Computed values

* rhombohedral B₂PSb (R3m), under uniaxial strain of +2% in the [112̄0] direction, other dimensions fixed: DFT-r2SCAN (remark: without LO-TO splitting) highest phonon wavenumber at q = 0 (without LO–TO splitting) 775 cm^-1
* orthorhombic zinc metatitanate (ZnTiO₃) (Cmc2₁): DFT-PBEsol static k value 118.7 [experiment: ZnTiO3 (ilmenite, R-3): static permittivity = 21 (ceramic, microwave, about 10 GHz)]